Simulation summary

MgVBr4 (P2/m) by SCAN0 -> computed E_gap 5.6 eV
hexagonal ZnZr3 (P63/mmc) by PBEsol -> computed E_gap 0.0 eV
In2GaAlP4 (Pm), -3% uniaxial strain along [010], other dimensions held by HSE06 -> computed E_gap 1.7 eV; vs observed: unstrained Al0.25Ga0.25In0.5P (alloy, F-43m): band gap 2.25 eV (disordered alloy, at direct-indirect crossover composition)
rhombohedral Mg3Cd4S5Se2 (R3m) by r2SCAN -> computed E_gap 2.0 eV